Calculated properties

Compound  Space group  System  Method  Remark  Pair binding energy (positive when binding is favorable) [eV]
Cu  No. 225  substitutional Si-Cl pair (both on Cu sites), 108-site supercell, 3.09 Å apart, on lattice sites 2.53 Å apart, sharing no host neighbours  PBEsol on rescaled r2SCAN geometries  the same calculation in r2SCAN missed its lab check on indium's pairs in Cu and Ag  -0.062